When Zr6OsPb2 [P-62m, #189] is calculated with anisotropic Eliashberg theory in r2SCAN, the anisotropic Migdal–Eliashberg critical temperature Tc calculated with r²SCAN is 8.2 K.